Crystal & Space group & System & Theory & Remark & Result \\
\hline
HfSSe & - & free-standing 2D crystal & HSE & - & calculated band gap 1.36 eV \\
Ba3GeSe4 & Pm-3m & - & GGA-PBE & doubtful: it includes the strain energy of another functional's geometry & formation energy -1.45 eV per atom \\
orthorhombic CrTaTe₄ & Cmmm, #65 & - & GGA-PBEsol & - & net magnetic moment 0.45 μB per atom \\
Ta2CuAl & Pmmm & - & revPBE & doubtful: it includes the strain energy of another functional's geometry & formation energy -0.07 eV per atom \\
trigonal V₂RhPd₂Sn & P-3m1, #164 & - & GGA-PBE & - & lattice constant a 4.450 Å; lattice constant c 11.07 Å \\
orthorhombic Cu₂CdSnTe₂S₂ & Fmm2, #42 & (001)-plane biaxial strain: +1% & AM05 & - & energy relative to the unstrained cell 0.992 meV/atom; mean in-plane stress, positive in tension 0.617 GPa \\
alpha-potassium bifluoride & - & +1.5% [100] uniaxial strain & MACE-MPA-0 (machine-learned potential) & - & energy relative to the unstrained cell 0.421 meV/atom; uniaxial stress, positive in tension 0.620 GPa \\
AlCl3 & R-3 & on the lattice of FeCl3 & DFT-LDA & - & mean electron effective mass 0.47 electron masses \\
cubic ordered Ga₀.₇₅Al₀.₂₅N & P-43m, #215 & (001)-plane biaxial strain: +1.6% & GFN1-xTB (tight binding) & - & volume 13.0 Å³ per atom \\
orthorhombic CuCo₂O₂S₂ & Imma, #74 & +1% [001] uniaxial strain & GGA-PBEsol & doubtful & density of states within about 0.4 eV of the Fermi level 0.561 states/eV per atom \\
orthorhombic MgCoAu & Amm2, #38 & 2.5 GPa & GGA-PBE & - & density of states at the Fermi level 0.708 states/eV per atom; spin polarisation near the Fermi level -51.83 %; largest spin moment on one atom 1.591 μB \\
InScN2 & P3m1 & on the lattice of InAlN2 & GGA-PBEsol & without LO-TO splitting & highest zone-center phonon frequency 685 cm⁻¹ \\
hexagonal TiIn & P-6m2, #187 & - & GGA-PBE & - & net magnetic moment 0.26 μB per atom \\
tetragonal Li₂ClF & P4/mmm, #123 & +3% [100] uniaxial strain, lateral dimensions fixed & PET-OMAD-S (machine-learned potential) & - & lowest optical phonon at the zone centre (negative if imaginary) -255.4 cm⁻¹ \\
rhombohedral SnZn₄S₅ & R3m, #160 & - & PET-OMat-S (machine-learned potential) & - & volume 21.5 Å³ per atom \\
rhombohedral ZrTaCN & R3m, #160 & (0001)-plane biaxial strain: +3% & GGA-PBE & - & volume 12.2 Å³ per atom \\